{"formula": "H2VSeO5", "sg": "P-1", "case": "S substituting for O (next to 1 Se and 2 V), 1 in 20", "xc": "DFT (LDA)", "total magnetization of the cell [μB]": 4, "maximum atom-resolved spin moment [μB]": 1.111}